Simulation summary

Hf2NiN in Cmcm, no. 63 by r2SCAN => K0 203 GPa
Mg3Al2N4 in C2/c, no. 15 by r2SCAN => K0 140 GPa
Sc6S5 in C2/m by r2SCAN => K0 96 GPa
GdNiGa3 in I4mm, no. 107 by r2SCAN => K0 99 GPa
ScP3O9 in Cc by r2SCAN => K0 47 GPa
Hf3Tc2In in P4/mmm, no. 123 by r2SCAN => K0 150 GPa
Sc4RhIn in F-43m, no. 216 by PBEsol => K0 81 GPa
Hf3SiN2 in P6_3/mmc, no. 194 by r2SCAN => K0 214 GPa
Cs2HgGeTe4 in I-42m by r2SCAN+rVV10 => K0 19 GPa
MnFeP2 in Pmc21 by r2SCAN => K0 148 GPa
AgCrSnSe2S2 in Imm2 by r2SCAN => K0 70 GPa
ErNi4As2 in P4_2/mnm, no. 136 by r2SCAN => K0 165 GPa
TiSeBr in P2_1/m, no. 11 by r2SCAN+D4 => K0 24 GPa
Nd3InS6 in Pnnm, no. 58 by r2SCAN+rVV10 => K0 83 GPa
ScNi4P3 in Pnma by r2SCAN => K0 160 GPa
Th2Al2C3 in Pnnm, no. 58 by PBEsol => K0 152 GPa